According to OFR2, Ta2MnVPt4 (Cmmm) (remark: doubtful: it includes the strain energy of another functional's geometry) has a ΔH_mix relative to TaMnPt2 (I4/mmm) and TaVPt2 (I4/mmm) of 11.79 meV/atom.